Computed values

Crystal & Symmetry & System & Method & Remark & Surface energy [J/m²] \\
\hline
rock-salt MgS & Fm-3m & (100) surface & r²SCAN+rVV10 & - & 0.6 \\
YScSiO5 & C2/c & (20-1) facet & DFT-r2SCAN & - & 1.2 \\
Cu2HfIn & Fm-3m & (331) surface & DFT-r2SCAN & - & 1.6 \\
Ca3Ag2Sn3 & Cmcm & (001) facet & DFT-r2SCAN & - & 0.7 \\
Ba2PrSbO6 & R-3 & (10-14) surface & DFT-r2SCAN & - & 1.1 \\
LaPd2In & P6_3/mmc & (10-13) facet & DFT-r2SCAN & - & 1.0 \\
Ti3RhC2 & P6_3/mmc & (0001) facet & DFT-r2SCAN & - & 2.2 \\
PaZnGa & P6_3/mmc & (10-13) facet & DFT-r2SCAN & - & 1.5 \\
ScSe5 & Cmcm & (010) facet & r²SCAN+D4 & - & 0.1 \\
Mn3CoSi4 & R3 & (11-20) facet & DFT-r2SCAN & - & 1.8 \\
AgCu2PSe4 & I-42m & (101) facet & DFT-r2SCAN & - & 0.3 \\
Na2ZnSiTe4 & I-42m & (301) facet & r²SCAN+rVV10 & - & 0.4 \\
Hf2ZrN & P6_3/mmc & (10-11) facet & DFT-r2SCAN & - & 1.9 \\
CaNi3 & R-3m & (10-10) surface & r²SCAN+rVV10 & - & 1.8 \\
MnTi3Se6 & R-3 & (2-1-13) facet & DFT-r2SCAN & - & 0.4 \\
PrGeO & R-3m & (01-12) facet & DFT-r2SCAN & - & 0.9 \\
In6WO12 & R-3 & (21-31) facet & r²SCAN+rVV10 & perhaps lowered by a distortion & 1.2 \\
Ti3SiC2 MAX phase & - & (10-12) facet & r²SCAN+rVV10 & - & 2.7 \\
Hf2ZnC & Cmcm & (150) surface & DFT-r2SCAN & - & 1.9 \\
LiNiVO4 & Imma & (001) facet & r²SCAN+U & - & 0.9 \\
VMo4Si3 & I4/mcm & (101) facet & DFT-r2SCAN & - & 2.5 \\
Sr2ZnWO6 & P2_1/c & (100) facet & DFT-r2SCAN & perhaps lowered by a distortion & 1.1 \\
AgCuZnSiTe4 & I-4 & (103) facet & r²SCAN+rVV10 & - & 0.5 \\
Cs12K3Au4 & Im-3m & (100) surface & DFT-r2SCAN & - & 0.1 \\
orthorhombic Y3Ge5 & - & (133) facet & DFT-r2SCAN & - & 0.9 \\
CaPtAl6 & P4/mmm & (100) facet & DFT-r2SCAN & - & 1.2 \\
Y8TiN6 & R-3 & (2-1-16) facet & DFT-r2SCAN & - & 1.0 \\
Ta3Ru4Cu & Pmmm & (001) surface & DFT-r2SCAN & - & 2.5 \\
Rh3Cu & R-3m & (0001) facet & DFT-r2SCAN & - & 1.9 \\
Ca2NiRh4B4 & Fmmm & (111) facet, spin-restricted & DFT-r2SCAN & - & 2.0 \\
C8N2F4 & P2_12_12_1 & (021) facet & r²SCAN+rVV10 & - & 0.1 \\
iridarsenite (IrAs2) & - & (100) facet & DFT-r2SCAN & - & 1.2 \\